## ordered Hf$_{0.5}$Ti$_{0.5}$S$_2$ (space group C2/m)
r2SCAN+rVV10 results
DOS effective mass m*$_{DOS}$ (holes): 2.8 m_e
effective density of states for holes at T = 300 K: 1.2e+20 cm^-3
energy offset between the first and second valence bands: 0.01 eV

## Sr$_2$Ca$_6$P (space group Fm-3m)
r²SCAN results
3p orbital population per P atom (occupied states): 5.0
phosphorus 3p band centre (filled states only, Fermi level at zero): -2.93 eV